Computed values

With r²SCAN, we obtain for AgAl4Y5 [P4/mmm] an elastic constant (C11) of 90.5 GPa, an elastic constant (C12) of 50.6 GPa, an elastic constant (C13) of 58.6 GPa, an elastic constant (C33) of 88.2 GPa, an elastic constant (C44) of 61.3 GPa and an elastic constant (C66) of 61.0 GPa.

Calculations on Er2CuGe4O12 [P-1] with r²SCAN yield an elastic constant (C44) of 46.2 GPa, an elastic constant (C55) of 58.8 GPa, an elastic constant (C66) of 49.7 GPa, an elastic constant (C14) of -11.0 GPa, an elastic constant (C15) of -3.0 GPa and an elastic constant (C16) of -16.6 GPa.

With r²SCAN, we obtain for Ga3N5Sr3 [P-1] an elastic constant (C44) of 61.8 GPa, an elastic constant (C55) of 47.3 GPa, an elastic constant (C66) of 54.9 GPa, an elastic constant (C14) of -10.3 GPa, an elastic constant (C15) of 1.7 GPa and an elastic constant (C16) of -5.7 GPa.

With r²SCAN, we obtain for FGdMoO4 [P2_1/c] an elastic constant (C11) of 134 GPa, an elastic constant (C12) of 65.4 GPa, an elastic constant (C13) of 60.4 GPa, an elastic constant (C22) of 135 GPa, an elastic constant (C23) of 54.4 GPa and an elastic constant (C33) of 147 GPa.

With r2SCAN+U, we obtain for NbO6Ti2 [P-31m] an elastic constant (C11) of 406 GPa, an elastic constant (C12) of 165 GPa, an elastic constant (C13) of 172 GPa, an elastic constant (C33) of 338 GPa, an elastic constant (C44) of 172 GPa and an elastic constant (C15) of -7.4 GPa.

Calculations on Cr2GaO6Sc [R3] with r2SCAN+U yield an elastic constant (C15) of -10.3 GPa.

Calculations on LuMn2 [Cmcm] with r²SCAN yield an elastic constant (C44) of 47.7 GPa, an elastic constant (C55) of 50.3 GPa and an elastic constant (C66) of 49.9 GPa.

With r²SCAN, we obtain for Au2O16S4Y [C2/m] an elastic constant (C44) of 26.8 GPa, an elastic constant (C55) of 20.7 GPa, an elastic constant (C66) of 20.8 GPa, an elastic constant (C15) of 15.2 GPa, an elastic constant (C25) of 11.7 GPa and an elastic constant (C35) of 13.0 GPa.